Simulation summary

| crystal | symmetry | method | refractive index at long wavelengths | electronic permittivity | refractive index at 589 nm | birefringence at long wavelengths | birefringence at 589 nm | Abbe number |
|---|---|---|---|---|---|---|---|---|
| ordered Mg₀.₅Zn₀.₅O | Pna2₁ | r2SCAN shifted to the HSE06 gap | 1.77 | 3.12 | 1.80 | 0.010 | 0.012 | 29 |